Task: estimate the PBEsol result for Ti3GaO6 (R3).
Answer: average volume per atom 10.2 Å³/atom

Q: What does MACE-MPA-0 (machine-learned potential) give for Cd_{Zn} (site 3 of 3) in tetragonal Ca2Zn4AlGe3 (No. 115) (1 out of 16)?
A: The substitution energy is 0.49 eV.

Q: What does HSE06 give for the (100) surface of YAuO (P4/nmm) (5.7 Å film)?
A: The E_vac − E_CBM is 2.82 eV.

Task: estimate the WC result for the (100) monoclinic InGa2P3 surface (No. 5) (5.9 Å thick layer).
Answer: calculated minimum direct band gap 0.602 eV